Simulation summary

Within r²SCAN+U, YPu3O8 (R-3m, no. 166) is found to have a nearest neighbours (Pu–O) of 2.16 Å and a nearest neighbours (Y–O) of 2.37 Å.

C8H20N2NiO6 (P21/c, no. 14) was studied in r²SCAN+rVV10, where its nearest neighbours (H–O) equals 1.01 Å, its nearest neighbours (N–H) equals 1.02 Å, its nearest neighbours (H–C) equals 1.09 Å, its nearest neighbours (C–O) equals 1.26 Å and its nearest neighbours (N–Ni) equals 2.06 Å.

Sc5CuGa4 (P4/mmm, no. 123) was studied in r2SCAN, where its nearest neighbours (Sc–Cu) equals 2.79 Å and its nearest neighbours (Sc–Ga) equals 2.88 Å.

Within r²SCAN+rVV10, C13H10ClNO3S (P-1) is found to have a nearest neighbours (H–N) of 1.02 Å, a nearest neighbours (C–H) of 1.08 Å, a nearest neighbours (C–O) of 1.22 Å, a nearest neighbours (C–C) of 1.38 Å, a nearest neighbours (O–S) of 1.44 Å and a nearest neighbours (C–Cl) of 1.73 Å.

Within r²SCAN+rVV10, Ba3Bi4 (Fdd2, no. 43) is found to have a nearest neighbours (Bi–Bi) of 3.03 Å and a nearest neighbours (Ba–Bi) of 3.61 Å.

BaCa14La (P4/mmm, no. 123) was studied in r2SCAN, where its nearest neighbours (Ca–Ca) equals 3.84 Å, its nearest neighbours (Ca–La) equals 3.87 Å and its nearest neighbours (Ba–Ca) equals 3.98 Å.

AuSn2 (I4/mcm, no. 140) was studied in r2SCAN, where its nearest neighbours (Au–Sn) equals 2.97 Å.

MgPt5Ge (P4/mmm, no. 123) was studied in r2SCAN, where its nearest neighbours (Pt–Ge) equals 2.52 Å and its nearest neighbours (Mg–Pt) equals 2.78 Å.